{"formula": "(100)-oriented CdHg2SSe2 surface", "sg": "Cmc21", "case": "d_slab = 6.4 Å", "xc": "HSE06 hybrid DFT", "computed band gap [eV]": 2.3}
{"formula": "Na2LiSc6Nb3N12", "sg": "Fmm2", "xc": "MGGAC", "computed band gap [eV]": 1.5}